DFT results

Formula & System & Theory & Remark & Result \\
\hline
wz-Al$_{0.67}$Sc$_{0.33}$N with a cation-site Lu concentration of 2.08% & single-domain, fully relaxed Al$_{31}$Sc$_{16}$LuN$_{48}$ supercell, one special quasi-random structure & r²SCAN & not checked against measurements & piezoelectric coefficient e$_{33}$ 2.45 C m⁻²; piezoelectric coefficient e$_{31}$ -0.70 C m⁻²; piezoelectric coefficient e$_{15}$ -0.23 C m⁻²; substrate-clamped piezoelectric coefficient (e$_{31}$,f) -2.26 C m⁻² \\
a-HfO$_{2}$ (6.7 OH/nm²) & reaction [C4H7O2]* + HfCp(NMe2)3 → NMe2* + [C4H7O2]Hf(C5H5)(NMe2)2* (HfCp(NMe2)3 = (cyclopentadienyl)tris(dimethylamido)hafnium) at a full inhibitor layer of butanoic acid (bound by nPrCOOH + OH* → C4H7O2* + H2O; 5.0 per nm²), less one molecule per cell,, surface cell area 1.19 nm², p = 10 Pa & transition-state theory on HSE06-D3(BJ)//r2SCAN+rVV10 & not checked against measurements; from a constrained structure, not a true saddle; one patch of a glass that a learned potential made; the final products' energy is unknown; with estimated vibrations & log10 of the site-normalized net reaction rate in s⁻¹ at 150 °C, with competing channels neglected -45.0; log10 of the site-normalized net reaction rate in s⁻¹ at 250 °C, with competing channels neglected -37.3; log10 of the site-normalized net reaction rate in s⁻¹ at 350 °C, with competing channels neglected -32.1 \\
gaseous NBr & - & PBE0-D3(BJ) & - & total dipole moment 1.32 D; energy of the highest occupied molecular orbital -8.03 eV; calculated E$_{gap}$ (HOMO-LUMO) 5.25 eV; zero-point correction 4.3 kJ/mol; S°(298 K) 235 J/(mol K); strongest infrared absorption peak, harmonic wavenumber 724 cm⁻¹ \\
gaseous HfCpH⁻ & doublet, anion of: (cyclopentadienyl)hydridohafnium & PBE0-D3(BJ)//ωB97X-D3(BJ) & - & electronic energy of the S = 3/2 state relative to the S = 1/2 state 0.13 eV \\
am-Ga$_{2}$O$_{3}$ & Ga atom (neighbours O at 1.78, 1.85, 1.89, 1.91 and 2.32 Å; nearest metal Ga at 2.92 Å; 4.92 Å from the defect) at an O vacancy (charge +1; the missing O was bonded to 3 Ga; nearest metals Ga at 1.9 Å, Ga at 2.4 Å, Ga at 3.0 Å, Ga at 3.2 Å and Ga at 3.7 Å) & r²SCAN & not checked against measurements; a learned potential made the glass; this method's Ga and In couplings were 30 to 70% too small in two measured radicals; the isotropic part lacks core polarization; this form is never the stable one in HSE06 & ⁶⁹Ga isotropic hyperfine coupling constant 25.4 MHz; principal ⁶⁹Ga hyperfine coupling constant of smallest magnitude 24.2 MHz; gallium-69 principal hyperfine parameter A of intermediate magnitude 24.9 MHz; ⁶⁹Ga HFC tensor principal value of greatest magnitude 27.1 MHz \\
uncovered Cu(111) substrate & one impact of a neutral 50 eV Ar atom, θ = 0° from the surface normal, impact parameters b$_{1}$ = 0.71 Å and b$_{2}$ = 1.90 Å (both top-layer Cu), T$_{slab}$ = 0 K, depth = 0 at the topmost host atom, negative above & r2SCAN molecular dynamics & one trajectory, not a mean & projectile depth in the 24.3 fs snapshot -0.73 Å; projectile depth in the 33.5 fs snapshot -0.52 Å; projectile depth in the 62.9 fs snapshot -1.40 Å; projectile depth in the 77.8 fs snapshot -2.06 Å; projectile depth in the 91.1 fs snapshot -2.65 Å; projectile depth in the 117.7 fs snapshot -3.85 Å \\
bare (110) face of molybdenum & surface cell area 1.54 nm² & r2SCAN+rVV10 & - & work function (WF) 4.75 eV \\
fcc Al(111) with one adsorbed Al atom per cell & A = 111 Å² per surface cell & r2SCAN + Boltzmann transport & this method missed its lab check & fraction of drift momentum lost in surface scattering, 1 - p (0 if specular) 0.550; Δρ·d per surface, thick-film limit 5.21 μΩ cm nm; σ$_{diff}$ per defect 8.2 Å²; excess ρ·t over the clean surface for a normalized defect density of 1 nm⁻² 0.77 μΩ cm nm \\
Ti adatom on free-standing graphene with a F-passivated six-atom pore (one ring missing), one F on each of the 6 rim atoms & adsorbed state, 72-atom supercell of the sheet & r2SCAN+rVV10 & - & adatom-side work function 3.45 eV \\
gas-phase reaction MgCp(SiH3) → MgCp + SiH3 & - & ωB97M-V//PBE0-D3(BJ) & not checked against measurements & bond-breaking enthalpy at 298 K 268.3 kJ/mol; ΔG$_{rxn}$ at 298 K and 1 bar 223 kJ/mol; ΔG$_{rxn}$ at 500 K and 1 bar 190 kJ/mol; ΔG$_{rxn}$ at 700 K and 1 bar 157 kJ/mol \\
the gas-phase reaction CF4 → CF3 + F & - & ωB97M(2)//PBE0-D3(BJ) & - & ΔH$_{r}$(T = 298 K) 539.4 kJ/mol \\
Al-terminated θ-CuAl2(110) under a thin melt-quenched SiO2 layer & layer of 39 atoms per nm², mean of 2 samples, cut with its top layer 1.35 Å above the next (Al) layer, termination variant 1, 163 Å² surface cell & LAK + Boltzmann transport & the same calculation in r2SCAN missed its lab check on pure metals; a learned potential made the layer & fraction of drift momentum lost in surface scattering, 1 - p (0 if specular) 0.781; surface-scattering contribution to the resistivity–thickness product per surface, thick-film limit, averaged over current directions 10.50 μΩ cm nm; resistivity increase due to surface scattering times film thickness, per surface, for thick films carrying current along [001] 9.79 μΩ cm nm; resistivity increase due to surface scattering times film thickness, per surface, for thick films carrying current along [1$\bar{1}$0] 11.21 μΩ cm nm \\
bare amorphous InGaZnO4 & reaction NH3 → NH2* + H* (dissociative adsorption), 1.16 nm² cell & RPBE//r2SCAN+rVV10 & not checked against measurements; one patch of a glass that a learned potential made & reactant adsorption energy (negative if bound) -1.10 eV; reaction energy relative to the separated reactants -0.72 eV; reaction energy (from the separated reactants to the product, at the best site found) -1.02 eV \\
ferroelectric LiTaO$_{3}$ & As$_\text{Ta}$ & r²SCAN & - & d$_{min}$(As–O), q = +1 1.80 Å; off-center displacement of As (charge state +1) 0.16 Å; d$_{min}$(As–O), q = 0 1.81 Å; off-center displacement of As (charge state 0) 0.03 Å; d$_{min}$(As–O), q = -2 1.87 Å; off-center displacement of As (charge state -2) 0.20 Å \\
polar orthorhombic (Pca21) HfO2 with Sc on 6.25% of the cation sites and F on 3.12% of the anion sites & stress-free, one quasi-random Hf30Sc2O62F2 cell & r²SCAN & not checked against measurements & ε$_{∞}$ (mean) 4.64 \\
decomposition of the IrF adsorbate to Ir and F adatoms on iridium (111) & - & harmonic transition-state theory on optB88-vdW//rev-vdW-DF2 & the same calculation in rev-vdW-DF2 missed its lab check on barriers & log10 of the forward rate constant in s⁻¹ at 200 °C -1.3; log10 of the forward rate constant in s⁻¹ at 300 °C 1.3; log10 of the forward rate constant in s⁻¹ at 400 °C 2.9; common logarithm of the rate constant of the back reaction in s⁻¹ per site, at 300 °C and unit coverages 13.0 \\